With scalar-relativistic Hartree-Fock, we obtain for a neutral Kr atom interacting with a neutral Hg atom in vacuum (lowest electronic state found, relative to the separate atoms) (remark: not checked against measurements) a pair interaction energy at an interatomic distance of 2.4 Å of 2.323 eV, a pair interaction energy at an interatomic distance of 2.6 Å of 1.385 eV, a pair interaction energy at an interatomic distance of 2.8 Å of 0.833 eV, a pair interaction energy at an interatomic distance of 3 Å of 0.502 eV, a pair interaction energy at an interatomic distance of 3.25 Å of 0.266 eV and a pair interaction energy at an interatomic distance of 3.5 Å of 0.140 eV.
Calculations on an O atom (neighbours Zn at 1.94 Å (which has 4 O), Zn at 1.96 Å (4 O), In at 2.00 Å (4 O); 3.72 Å from the defect) at an O vacancy (charge 0; the missing O was bonded to 1 In, 1 Ga and 1 Zn; nearest metals Zn at 1.7 Å, In at 1.7 Å, Ga at 2.8 Å, In at 3.1 Å and Ga at 3.3 Å) in amorphous InGaZnO4 of low density (5.24 g/cm³) with LAK with a full core hole on r2SCAN geometries (remark: such values missed their lab check; a learned potential made the glass) yield a defect-induced shift of the same atom's O K-edge onset of -0.65 eV and a shift of the intensity-weighted mean energy of the O K-edge absorption vs. the same atom with the defect absent of 0.18 eV.
Calculations on the surface reaction CH2C(O)CHC(CH2)O* → CH2CCHC(CH2)O* + O* on the Si-terminated PtSi(011) surface (axes b < a < c) with harmonic transition-state theory on RPBE//rev-vdW-DF2 (remark: the surface itself rearranges; the barrier may be too low, as DFT didn't follow the whole path) yield a log10 kb (s⁻¹ per site, unit coverages) at 300 °C of 4.4.
Calculations on the gas-phase dissociation Mo(C4H6)(CO)4⁻ (rearranged) → Mo(C4H6)(CO)3⁻ + CO (ligand: butadiene) with ωB97M-V//ωB97X-D3(BJ) (remark: not checked against measurements) yield a 0 K dissociation energy of 0.39 eV.
Calculations on the F_O defect in a-In-Ga-Zn-O with a cation ratio of In:Ga:Zn = 3:1:2 (mean over 4 sites with 3 In around the defect's anion, Fermi level at the conduction band minimum, against ½F2 and ½O2) with HSE06 hybrid DFT (remark: a learned potential made the glass; not checked against measurements; some sites trap no further electrons) yield a defect formation energy, q = +1 of -1.06 eV.
Calculations on the gas-phase dissociative electron attachment e⁻ + SiMe2(NC4H8) → SiMe(NC4H8)⁻ + CH3 (ligand: pyrrolidino) with B2GP-PLYP-D3(BJ)//ωB97X-D3(BJ) (remark: not checked against measurements) yield a thermochemical reaction threshold ΔE(0 K) of 2.18 eV.
With rev-vdW-DF2, we obtain for adsorbed Al(CH3) on Rh(211) a shortest Al-Rh distance (adsorbate Al, surface Rh) of 2.55 Å, an Al–C bond length in the adsorbate of 1.97 Å and a C–H bond length in the adsorbate of 1.10 Å.
Calculations on the reaction Br* + H* → HBr(g) (recombinative desorption) at an atom of a step's edge and the lower terrace's nearest (Si-Br and C-H) on otherwise H-covered 4H-SiC(000-1) with bilayer steps (2.62 nm² cell) with r2SCAN+rVV10 (remark: not checked against measurements; other bonds change too) yield an energy change of reaction, final state = separated products of 4.56 eV, an energy of reaction to the adsorbed products (desorption not included) of 3.79 eV and an energy required to desorb the gaseous product of 0.77 eV.
With HSE06 on r2SCAN geometries, we obtain for a Zn atom (neighbours O at 1.93, 1.98 and 2.03 Å; H at 1.73 Å; nearest metal Zn at 3.04 Å; 1.73 Å from the defect) at an O vacancy holding one H (charge 0; as H on metal; the missing O was bonded to 1 Ga and 3 Zn; nearest metals Ga at 1.8 Å, Zn at 1.9 Å, Zn at 2.4 Å, Zn at 2.7 Å and Ga at 2.9 Å) in amorphous InGaZnO_x (In/Ga/Zn molar ratio 1/3/6) (remark: a learned potential made the glass; it may ionize in a larger cell; this form is never the stable one in HSE06) a spin-up minus spin-down s-electron count in the atomic PAW sphere of 0.020 electrons, a np↑ − np↓ within the atomic PAW sphere of 0.019 electrons and an on-site d spin population (PAW sphere) of 0.004 electrons.
With ωB97M-V without VV10//ωB97X-D3(BJ), we obtain for gaseous Mo(C6H6)(CO) (name: (benzene)(carbonyl)molybdenum) a dipole moment of 2.69 D.
Calculations on near-interfacial V_O defect with one N atom added, a-HfO2 on a-InGa3Zn2O8 (1.0 Å into the amorphous HfO2 from interface 1) with r2SCAN meta-GGA (remark: one site in one model; not checked against measurements) yield a nitrogen binding energy (positive when bound, relative to the free atom) for a charge-conserving reaction at q = 0 of 6.16 eV.
With r2SCAN meta-GGA, we obtain for a silver interstitial in beta-N4Si3 (P63/m) (charge -1) a net atomic charge from Bader analysis for one Si atom 2.5 Å from the center of the defect of 2.89 e, a net atomic charge from Bader analysis for one N atom 2.5 Å from the center of the defect of -2.29 e, a net atomic charge from Bader analysis for one N atom 2.6 Å from the center of the defect of -2.30 e, a net atomic charge from Bader analysis for one Si atom 2.6 Å from the center of the defect of 3.04 e, a net atomic charge from Bader analysis for one Si atom 2.7 Å from the center of the defect of 3.05 e and a net atomic charge from Bader analysis for one N atom 2.7 Å from the center of the defect of -2.29 e.